Computed values

| Crystal | Symmetry | Functional | Result |
|---|---|---|---|
| Y2SnC | R-3m | r2SCAN | density of states at the Fermi level 0.27 per eV per atom |
| Ca2PdGa10 | #139 | r2SCAN | ωp 5.03 eV; root-mean-square Fermi velocity 8.57 ×10⁵ m/s; ρλ 17.6 ×10⁻¹⁶ Ω m²; plasma frequency along the direction where it is lowest 3.26 eV; maximum plasma frequency 5.71 eV; ρλ product along the best axis 13.8 ×10⁻¹⁶ Ω m² |